Within DFT (PBEsol), O diffusion along the coincidence interface of Cu(111) with O-terminated α-quartz SiO2(0001) (4:1 surface unit cells, twist angle 0°, in-plane strain in SiO2 of 2.8% and 2.8%) (remark: the same calculation in r2SCAN missed its lab check; an idealized interface) is found to have a relative energy of substitutional O, referenced to the most stable O state there of 0.06 eV and an interstitial oxygen energy relative to the most stable oxygen state there of 0.00 eV.